First-principles data

| crystal | symmetry | system | functional | result |
|---|---|---|---|---|
| AcO | P-3m1 | (01-13) surface | r²SCAN+rVV10 | surface energy 0.82 J/m² |
| LiAlTe2 | R3 | - | r²SCAN+rVV10 | net magnetic moment 0.00 μB per atom |